First-principles data

Task: estimate the r2SCAN+rVV10 result for the reaction O-GaEt2* + NH2 → O-GaEt(CH2CH2)* + NH3 (hydrogen abstraction by a radical; following O-H* + GaEt3 → O-GaEt2* + C2H6; the grafted Ga is bonded to one O and one OH of the surface) on α-cristobalite SiO2(101) at a hydroxyl coverage of 4.9 nm⁻² (one OH per silanol Si) (slab area 1.63 nm² per cell) (remark: not checked against measurements; no other adsorption site was searched).
Answer: adsorption energy prior to reaction (negative values indicate binding) -0.56 eV

Task: estimate the r2SCAN+rVV10 result for the etch step (*Si)2(*SiH)SnH + H2O2(g) → (*Si)(*SiH)SnH(OH) + *Si(OH) (H2O2 breaking the Sn-Si back bond; Sn in place of the reacting Si atom) on (100) silicon with a 2×1 dimer reconstruction and every dimer atom singly H-terminated (supercell cross-section 1.18 nm²) (remark: not checked against measurements).
Answer: pre-reaction adsorption energy (negative = favorable) -0.33 eV and product energy relative to the separated reactants -3.86 eV

Q: What does r2SCAN+rVV10 give for the reaction Ge2H6(g) + Cl* → GeH3* + GeH3Cl(g) (exchange with a surface group; the two bonds swap partners) at a surface Ge atom on Cl-covered Ge(001)-2×1 (2.56 nm² cell) (remark: not checked against measurements)?
A: The adsorption energy prior to reaction, negative for binding is -0.24 eV, the overall reaction energy, from separated reactants to separated products is -0.35 eV, the reaction energy excluding product desorption (separated reactants to adsorbed products) is -0.55 eV and the product desorption energy is 0.19 eV.

Q: What does r2SCAN+rVV10 give for the reaction N-SiH2(SiH3)* + NH3 → N-SiH2(NH2)* + SiH4 (co-reactant's ligand exchange; following N-H* + Si3H8 → N-SiH2(SiH3)* + SiH4; the grafted Si is bonded to one NH of the surface) on β-Si3N4(0001) slab with 6.0 NH2 and 6.0 NH surface sites per nm² (slab area 1.50 nm² per cell) (remark: not checked against measurements)?
A: The adsorption energy prior to reaction (negative values indicate binding) is -0.36 eV, the energy of the separated products relative to the separated reactants is -0.57 eV, the energy change on going from infinitely separated reactants to surface-bound products, before any desorb is -0.78 eV and the gaseous product desorption energy is 0.21 eV.